DFT (PBEsol) gives ordered GeS0.5Te0.5 (No. 6) (+3% shear strain between [001] and [010]) a strain energy of 0.697 meV/atom and a shear stress σs of 0.308 GPa.

PBE+D3(BJ) gives α-cristobalite GeO2 (P41212) (+1.6% biaxial strain in the (110) plane) a strain energy of 0.978 meV/atom and an average of the two in-plane principal stresses (tension taken as positive) of 0.660 GPa.

MACE-MPA-0 (machine-learned potential) gives TiSiO4 (No. 65) (+2% uniaxial strain along [001]) a strain energy of 4.767 meV/atom and a uniaxial stress (tension positive) of 8.105 GPa.

PET-OMat-S+D3(BJ) (machine-learned potential) gives Al2NP (No. 160) (-1.5% uniaxial strain along [0001]) a strain energy of 2.353 meV/atom and a uniaxial stress (tension positive) of -3.424 GPa.

PET-OMAD-S (machine-learned potential) predicts that LaZnPO (P4/nmm) (-0.5% biaxial strain in the (100) plane) has a strain energy of 0.345 meV/atom and an average of the two in-plane principal stresses (tension taken as positive) of -0.632 GPa.

revPBE gives aluminum antimonide (AlSb) (No. 63) (+3% uniaxial strain along [010]) (remark: doubtful) a strain energy of 0.108 meV/atom.

DFT (PBEsol) predicts that Ag (R-3m) (-3% uniaxial strain along [1-100]) (remark: doubtful) has a strain energy of 5.773 meV/atom.

MACE-MPA-0 (machine-learned potential) predicts that titanium vanadium oxide (Ti3VO8) (No. 115) (+3% uniaxial strain along [001], other dimensions held) has a strain energy of 5.735 meV/atom and a uniaxial stress (tension positive) of 5.123 GPa.

DFT-LDA predicts that hafnium zirconium titanium oxide (Hf2ZrTiO8) (No. 115) (+2.4% biaxial strain in the (001) plane, other dimensions held) has a strain energy of 20.86 meV/atom and an average of the two in-plane principal stresses (tension taken as positive) of 10.50 GPa.

DFT (PBEsol) predicts that LiLa2TaO6 (P21/c) (+2% biaxial strain in the (001) plane) has a strain energy of 4.505 meV/atom and an average of the two in-plane principal stresses (tension taken as positive) of 2.966 GPa.

PET-OMat-S (machine-learned potential) gives BaMo6S8 (R-3) (+1.6% biaxial strain in the (0001) plane) a strain energy of 2.868 meV/atom and an average of the two in-plane principal stresses (tension taken as positive) of 1.375 GPa.

MACE-MPA-0 (machine-learned potential) predicts that the Mn-Fe-Pd-Ni compound MnFePdNi5 (No. 123) (-0.8% biaxial strain in the (100) plane) has a strain energy of 1.283 meV/atom and an average of the two in-plane principal stresses (tension taken as positive) of -2.182 GPa.

modified Tersoff (force field) gives hexagonal diamond Si (No. 194) (+1% uniaxial strain along [1-100], other dimensions held) a strain energy of 1.231 meV/atom and a uniaxial stress (tension positive) of 1.949 GPa.

GFN1-xTB (tight binding) gives gallium oxide (Ga3O4) (No. 227) (+1.6% uniaxial strain along [001], other dimensions held) a strain energy of 1.648 meV/atom and a uniaxial stress (tension positive) of 2.738 GPa.

PET-OMat-S (machine-learned potential) gives yttrium scandium nitride (YSc2N3) (No. 12) (-1.5% uniaxial strain along [010]) a strain energy of 2.947 meV/atom and a uniaxial stress (tension positive) of -5.005 GPa.

DFT (PBE) gives magnesium iron oxide (MgFeO2) (No. 47) (-0.5% biaxial strain in the (001) plane) a strain energy of 0.493 meV/atom and an average of the two in-plane principal stresses (tension taken as positive) of -1.355 GPa.

DFT (PBEsol) gives CdHgS2 (Cm) (-1% uniaxial strain along [100]) a strain energy of 0.411 meV/atom and a uniaxial stress (tension positive) of -0.471 GPa.

DFT (PBEsol) gives o-HfO2 (No. 29) (-2.4% uniaxial strain along [010]) a strain energy of 6.333 meV/atom and a uniaxial stress (tension positive) of -7.565 GPa.

PET-MAD-S 1.6+D3(BJ) (machine-learned potential) predicts that 24R-SiC (No. 160) (-1% biaxial strain in the (0001) plane) has a strain energy of 3.641 meV/atom and an average of the two in-plane principal stresses (tension taken as positive) of -5.813 GPa.

MACE-MPA-0 (machine-learned potential) gives hafnium molybdenum nitride (HfMo3N4) (No. 10) (-3% biaxial strain in the (001) plane, other dimensions held) a strain energy of 49.47 meV/atom and an average of the two in-plane principal stresses (tension taken as positive) of -27.29 GPa.

PET-OMat-S (machine-learned potential) predicts that cesium platinum carbide (Cs2PtC2) (No. 164) (+4.5% uniaxial strain along [0001], other dimensions held) has a strain energy of 44.35 meV/atom and a uniaxial stress (tension positive) of 9.693 GPa.

PET-OMat-S+D3(BJ) (machine-learned potential) gives sodium indium selenide (NaInSe2) (No. 166) (-1.2% uniaxial strain along [1-100]) a strain energy of 0.751 meV/atom and a uniaxial stress (tension positive) of -0.844 GPa.

SevenNet-l3i5 (machine-learned potential) predicts that the Ir-Co compound IrCo (No. 166) (-2.25% biaxial strain in the (0001) plane) (remark: not the ground state) has a strain energy of 31.70 meV/atom and an average of the two in-plane principal stresses (tension taken as positive) of -19.08 GPa.

DFT (PBEsol) predicts that In6P3As2Sb (No. 115) (-3.6% uniaxial strain along [110], other dimensions held) has a strain energy of 9.480 meV/atom and a uniaxial stress (tension positive) of -3.075 GPa.

MACE-MPA-0 (machine-learned potential) predicts that buetschliite (K2CaC2O6) (-2% biaxial strain in the (10-10) plane) has a strain energy of 3.154 meV/atom and an average of the two in-plane principal stresses (tension taken as positive) of -1.778 GPa.

PBE+D3(BJ) predicts that NaHF2 (No. 166) (-3.6% uniaxial strain along [0001]) has a strain energy of 3.464 meV/atom and a uniaxial stress (tension positive) of -2.390 GPa.

DFT (PBEsol) gives the Ag-Cu-Sn compound Ag3Cu3Sn2 (No. 25) (+1.5% biaxial strain in the (100) plane) (remark: doubtful) a strain energy of 3.483 meV/atom.

DFT-LDA predicts that ScGe2SbSe5 (P3m1) (+3% uniaxial strain along [1-100]) has a strain energy of 5.081 meV/atom and a uniaxial stress (tension positive) of 2.205 GPa.

DFT (PBE) gives cubic SnO2 (No. 205) (+1% biaxial strain in the (111) plane) a strain energy of 2.256 meV/atom and an average of the two in-plane principal stresses (tension taken as positive) of 3.350 GPa.

PET-OMAD-S (machine-learned potential) gives SnHfSiO6 (No. 3) (+1% uniaxial strain along [010]) a strain energy of 0.235 meV/atom and a uniaxial stress (tension positive) of 0.381 GPa.

DFT (PBEsol) gives CsH2PO4 (No. 11) (+2.25% shear strain between [001] and [010]) a strain energy of 0.200 meV/atom and a shear stress σs of 0.196 GPa.

DFT (PBEsol) gives potassium bismuth hafnium oxide (KBiHf2O6) (No. 38) (-1.5% biaxial strain in the (100) plane) (remark: doubtful) a strain energy of 6.301 meV/atom.